Computed values

[r2SCAN + Landauer transport] FeB-type TiSi(010) / 4 atomic planes of hcp Ru(0001) / FeB-type TiSi(010) junction, listed from the bottom up, matched at 3:15:3 surface cells, strained by up to 2.1%, each crystal's close-packed rows turned from the last one's by 8° then 8° (remark: this method missed its lab check on sharp joins of pure metals; an idealized interface; it has moments that may be an artifact; a lower structure may exist): areal resistance = 7.39 fΩ m², mean probability of electron backscattering at the interface = 64.9 %, ballistic Landauer conductance per unit area = 0.08779 ×10¹⁵ S/m²
[r2SCAN] H_i in a melt-quenched a-InGaZnO4 model, dT/dt = -270 K/ps during the quench, mean over O sites bonded to 2 In + 1 Zn (remark: a learned potential made the glass; not checked against measurements): energy referenced to the average over O sites, charge +1 = -0.36 eV
[PBEsol ΔSCF on r2SCAN+rVV10 geometries] Ru(0001)-p(2×2)-O (θ = 1/4, hcp sites), O atom (in C5CrO5; bonded to C; one of 3 alike) of reacted Cr(CO)6 (split into C5CrO5 (on Ru) and CO (on Ru)), coverage 0.99 per nm² (remark: its lab check passed, but had no case like this; other products may be lower): oxygen 1s electron binding energy below the Fermi level after calibration against a single experimental peak = 532.37 eV
[r2SCAN] Si:ZrO2 in the antipolar Pbca phase, 6.25 cation% Si, clamped to the polar phase's (111) plane at +3% biaxial strain, in its own lowest orientation, one quasi-random Zr30Si2O64 cell (remark: not checked against measurements): ΔE relative to the m-phase film = 89.8 meV per formula unit
[r2SCAN+rVV10//rev-vdW-DF2] *SiHBr3 → *SiHBr2 + *Br on TaSi2(10-12) (Si-terminated) (remark: the same calculation in rev-vdW-DF2 missed its lab check; a lower path, on which other bonds change too, may exist): reaction barrier measured from the adsorbed reactant = 0.39 eV, apparent activation energy relative to the gas-phase reactant = -0.12 eV
[r2SCAN+rVV10] Hf0.5Zr0.5O2 in the polar orthorhombic Pca2_1 structure with La replacing 6.25% and Ti replacing 3.12% of the cations, charge-balanced by vacancies on 1.56% of the O sites, stress-free, one quasi-random Zr15Hf14La2TiO63 cell, uniform polarization reversal with oxygen crossing the cation planes, through Pbcm: transition-state volume per cation = 33.29 Å³, calculated Eg (at the transition state) = 3.5 eV
[ωB97M-V/C-PCM//B3LYP-D4] aqueous oxidation of the Si-H bond of Si(AsH2)(SiH3)(OH)-H (a cluster model of silicon with arsenic) by peracetic acid, 3 further explicit waters, etchant at 1 mol/L, one-step oxidation (remark: this method missed its lab check): Gibbs free energy of the reactant complex relative to the separated reactants at 25 °C = 26.4 kJ/mol, Gibbs energy of the transition state relative to the separated reactants (Si-O forms, H-O forms, Si-H breaks, O-O breaks and H transfer, 25 °C) = 126.8 kJ/mol, ΔGPC relative to isolated reactants (T = 25 °C) = -422.5 kJ/mol
[ωB97M-V//PBE0-D3(BJ)] gas-phase reaction TaEt5 → TaEt4 + Et: ΔH_diss(298 K) of the bond = 222.2 kJ/mol, free energy change ΔG for the reaction at 298 K, 1 bar = 151 kJ/mol, free energy change ΔG for the reaction at 500 K, 1 bar = 107 kJ/mol, free energy change ΔG for the reaction at 700 K, 1 bar = 64 kJ/mol
[HSE06 on r2SCAN geometries] a-In2O3, O atom (bonded to 3 In; 2.49 Å from the defect) at interstitial H (charge -1; as H on metal; nearest metals In at 2.0 Å, In at 2.0 Å, In at 2.6 Å, In at 2.8 Å and In at 3.4 Å) (remark: such values missed their lab check; a learned potential made the glass; usually not the lowest form at this charge): ¹⁷O C_Q = 6.79 MHz
[HSE06] cubic Y2O3 in Ia-3, substitutional fluorine on the oxygen site complexed with substitutional fluorine on the oxygen site (F_O–F_O), in its lowest form at each charge (remark: the pair may not be bound; not checked against measurements): algebraically smallest eigenvalue of Pij, the elastic dipole tensor, in the +2 charge state with EF at the valence-band edge (positive if the crystal expands) = 1.5 eV, elastic dipole P_mid (intermediate eigenvalue, positive for outward expansion of the crystal), charge +2, EF = VBM = 3.3 eV, elastic dipole tensor, max. principal value (q = +2, EF at VBM, > 0 for expansion) = 3.7 eV
[ωB97M-V//r2SCAN+rVV10] bis(1-dimethylamino-2-methyl-2-propoxo)germanium adsorbed on hydroxylated α-Al2O3(0001), with 15.3 bridging OH per nm², coverage 0.73 per nm², intact (remark: not checked against measurements): Ead (negative values indicate attraction to the surface) = -1.38 eV
[r2SCAN+rVV10] bare W(110) slab, reaction HfCl4 → HfCl3* + Cl* at a full inhibitor layer of 2,2,6,6-tetramethyl-3,5-heptanedione (enol) (bound by Hthd → C11H19O2* + ½ H2; 1.3 per nm²), 1.48 nm² cell: dTS(Hf–Cl), reacting atoms = 3.31 angstrom, dTS(Cl–W), reacting atoms = 2.50 angstrom
[ωB97M(2)//PBE0-D3(BJ)] gas-phase reaction TiCp2(OiPr)2 → TiCp2(OH)(OiPr) + propene (remark: not checked against measurements): ΔH‡ (298 K), one step = 253.9 kJ/mol
[r2SCAN + Boltzmann transport with a constant mean free path] SnCuLu in P63mc, r2SCAN structure (remark: not checked against measurements): three-axis average of the transverse orbital MR at a field-mean free path product of 100 T nm = 0.94 %, three-axis average of the transverse orbital MR at a field-mean free path product of 1000 T nm = 64 %, ordinary (orbital) longitudinal magnetoresistance averaged over three axes at a field–mean-free-path product of 100 T nm = 0.14 %, ordinary (orbital) longitudinal magnetoresistance averaged over three axes at a field–mean-free-path product of 1000 T nm = 5.0 %
[DD-RSH-CAM] monoclinic HfO2, substitutional magnesium on the hafnium site (Mg_Hf) (remark: this charge state isn't settled): nearest-neighbour distance dNN of Mg (neighbour: O), charge -2 = 2.03 angstrom, Mg off-site displacement, q = -2 = 0.09 angstrom
[scalar-relativistic r2SCAN] neutral Fe atom interacting with a neutral Rh atom in vacuum, lowest electronic state found: energy of the next electron configuration found above the lowest at 1.1 Å separation = 0.09 eV, energy of the next electron configuration found above the lowest at 1.2 Å separation = 0.27 eV, energy of the next electron configuration found above the lowest at 1.3 Å separation = 0.23 eV, energy of the next electron configuration found above the lowest at 1.4 Å separation = 0.17 eV, energy of the next electron configuration found above the lowest at 1.5 Å separation = 0.52 eV, energy of the next electron configuration found above the lowest at 1.6 Å separation = 0.12 eV